When a (0001)-oriented Rh2Cu2Zn3 surface (R-3m) (6.0 Å film) is calculated with MS-PBEl, the electronic density of states near the Fermi level (within about 0.2 eV) is 0.735 states/eV per atom.

We ran PBEsol on a (10-10)-oriented Ba2Sr7 surface (P-3m1) (11.6 Å film) and found that its electronic density of states near the Fermi level (within about 0.2 eV) is 1.632 states/eV per atom.